Computed values

Calculations on the (010) face of Br3CuRb [Pbcn] (6.1 Å film) with PBEsol (remark: not the ground state) yield a mean nearest-neighbour distance of 2.631 angstrom, a distance between the top and bottom atomic planes of the slab of 3.659 angstrom and a minimum interatomic distance of 2.442 angstrom.
With PBEsol, we obtain for the (001) surface of LiAlO2 [P41212] (7.8 Å film) a mean nearest-neighbour distance of 1.756 angstrom, a distance between the top and bottom atomic planes of the slab of 6.423 angstrom and a minimum interatomic distance of 1.668 angstrom.
With r2SCAN+D3(BJ), we obtain for a sheet of arsenious oxide [Fdd2] (3 layers) a mean nearest-neighbour distance of 1.782 angstrom, a thickness between the outermost atoms of 10.61 angstrom and a mean interlayer distance of 4.488 angstrom.
Calculations on the (010) face of HfO4W [Cmmm] (3.5 Å film) with PBE yield a mean nearest-neighbour distance of 2.004 angstrom, a distance between the top and bottom atomic planes of the slab of 2.442 angstrom and a minimum interatomic distance of 1.960 angstrom.
Calculations on a sheet of ordered W0.5Mo0.5S1.5Se0.5 [Cm] (3 layers) with r2SCAN+D3(BJ) yield a mean nearest-neighbour distance of 2.422 angstrom, a thickness between the outermost atoms of 15.89 angstrom and a mean interlayer distance of 6.310 angstrom.
With PBEsol, we obtain for the (11-20) face of As3GaIn2 [P3m1] (8.4 Å film) a mean nearest-neighbour distance of 2.528 angstrom, a distance between the top and bottom atomic planes of the slab of 7.080 angstrom and a minimum interatomic distance of 2.430 angstrom.
Calculations on the (110) face of indium monobismuthide [F-43m] (12.1 Å film) with PBE yield a mean nearest-neighbour distance of 2.948 angstrom, a distance between the top and bottom atomic planes of the slab of 10.25 angstrom and a minimum interatomic distance of 2.928 angstrom.
With PBE, we obtain for Ba2OPbSr [P4/mmm] (remark: doubtful) a mean nearest-neighbour distance of 2.917 angstrom, a lattice parameter a of 5.481 angstrom and a mean separation ⟨d⟩ between barium and its 2 closest neighbors of 2.740 angstrom.